| Compound | Symmetry | System | Theory | Remark | Surface energy [J m⁻²] |
|---|---|---|---|---|---|
| monoclinic Ca3Zn2Si4 | C2/m | (110) surface, t_film = 7.7 Å | r²SCAN+D4 | - | 1.1 |
| tetragonal BaAu2BiSb | P4/nmm | (100) surface, t_film = 9.9 Å | DFT-LDA | - | 0.8 |
| TiTcCoSn | F-43m | (110) surface, 8.7 Å film | DFT-LDA | doubtful: it includes the strain energy of another functional's geometry | 2.2 |
| tetragonal Nb8In | I4/mmm | (100) surface, t_film = 9.8 Å | HSE06 hybrid DFT | doubtful: it includes the strain energy of another functional's geometry | 2.6 |
| hexagonal MgNi3 | P63/mmc | (0001) surface, t_film = 4.1 Å | DFT-LDA | - | 1.8 |
| monoclinic K2CaBr4 | C2/m | (100) surface, t_film = 6.1 Å | PET-OMat-S (machine-learned potential) | - | 0.1 |
| tetragonal Pt2Ni3 | I4/mmm | (110) surface, t_film = 5.7 Å | DFT (PBEsol) | - | 2.4 |
| Cs2Cd2SPo2 | C2/m | (010) surface, 9.4 Å film | HSE06 hybrid DFT | - | 0.2 |
| hexagonal ScNbC2 | P63/mmc | (11-20) surface, t_film = 8.0 Å | HSE03 | doubtful: it includes the strain energy of another functional's geometry | 2.7 |
| orthorhombic TaNb2Ge6 | C222 | (001) surface, t_film = 20.2 Å | r²SCAN+D3(BJ) | doubtful: it includes the strain energy of another functional's geometry | 2.2 |
| Pd5Ag2 | C2/c | (001) surface, 3.6 Å film | HSE06 hybrid DFT | doubtful: it includes the strain energy of another functional's geometry | 1.3 |
| VMo4 | R-3m | (0001) surface, 4.5 Å film | r²SCAN+SOC | doubtful: it includes the strain energy of another functional's geometry | 3.2 |
| RuIn3 | Pnma | (100) surface, 10.9 Å film | PET-MAD-S 1.6 (machine-learned potential) | - | 1.2 |
| MnHgTe2 | R-3m | (11-20) surface, 7.6 Å film | r2SCAN meta-GGA | doubtful: it includes the strain energy of another functional's geometry | 0.4 |
| CaAg3In | I4mm | (100) surface, 8.2 Å film | DFT (PBEsol) | - | 0.8 |
| monoclinic ordered Mg0.2Zn0.8Se0.8Te0.2 | Cm | (010) surface, t_film = 4.1 Å | r2SCAN meta-GGA | - | 0.3 |
| rhombohedral La4AsTe3 | R-3m | (10-10) surface, t_film = 6.4 Å | r2SCAN meta-GGA | - | 1.0 |
| La2Sc2Bi2P | I4/mmm | (100) surface, 9.7 Å film | HSE06 hybrid DFT | doubtful: it includes the strain energy of another functional's geometry | 0.8 |
| Ti3Mo2Al | P4/mmm | (110) surface, 9.1 Å film | PET-OMat-S (machine-learned potential) | - | 1.9 |
| tetragonal NbPdGa | I4mm | (110) surface, t_film = 8.2 Å | DFT (PBEsol) | - | 1.9 |
| cubic ZrCu2In | Fm-3m | (110) surface, t_film = 9.0 Å | r2SCAN meta-GGA | - | 1.6 |
| SrAgIn | P-62m | (10-10) surface, 13.5 Å film | PET-OMAD-S (machine-learned potential) | - | 0.6 |
| TaVW4 | P4/mmm | (110) surface, 8.9 Å film | HSE12+SOC | doubtful: it includes the strain energy of another functional's geometry | 3.6 |
| tetragonal Sr2Pd4As3 | I-4m2 | (100) surface, t_film = 8.5 Å | HSE06 hybrid DFT | doubtful: it includes the strain energy of another functional's geometry | 1.0 |
| Ti2TaCo3 | Imma | (001) surface, 5.9 Å film | EAM (force field) | - | 2.1 |
| monoclinic K2HgCl4 | C2/m | (010) surface, t_film = 10.4 Å | r²SCAN+D4 | doubtful: it includes the strain energy of another functional's geometry | 0.2 |
| monoclinic barium orthosilicate | P21/m | (010) surface, t_film = 8.5 Å | MACE-MPA-0 (machine-learned potential) | - | 0.6 |
| orthorhombic Y7Pt2Se2 | Imm2 | (010) surface, t_film = 22.6 Å | optB88-vdW | doubtful: it includes the strain energy of another functional's geometry | 1.6 |
| Cu2AlBSe4 | I-4 | (100) surface, 5.4 Å film | DFT (PBEsol) | doubtful: the cells may differ in a second way, such as a distortion that only some of them made, so their differences needn't come from the stated change | 0.8 |
| monoclinic Ba2Sn3O8 | C2/m | (110) surface, t_film = 5.7 Å | optPBE-vdW | doubtful: it includes the strain energy of another functional's geometry | 0.9 |
| trigonal Pt3CuAl6 | P3m1 | (11-20) surface, t_film = 6.3 Å | r²SCAN+SOC | doubtful: it includes the strain energy of another functional's geometry | 1.5 |
| trigonal Nb3TiC2Ge2 | P3m1 | (11-20) surface, t_film = 6.3 Å | DFT (PBEsol) | - | 2.5 |